Formula  System  Functional  Remark  E_B(Mo 3d, with defect) − E_B(Mo 3d, same atom without defect) [eV]  Initial-state Mo 3d binding energy shift relative to the same atom in the defect-free structure [eV]  ΔE_B^final(Mo 3d), screening term only, vs. the same atom without the defect [eV]
sandwich of non-crystalline Al2O3 between molybdenum (110) slabs enriched in oxygen by 6.2 atoms per nm²  Mo atom (bonded to 2 O at 2.15 to 2.25 Å and 7 Mo at 2.54 to 3.12 Å; 3.0 Å from the defect's centre; in the electrode's outer plane) at La on Mo's site (0.6 Å outside the electrode's outer plane) in a stack  PBEsol ΔSCF on r2SCAN geometries  atoms' shifts narrowly missed their lab check; one small model of the interface; the stack has a lower, rebuilt form  -0.29  -0.29  0.00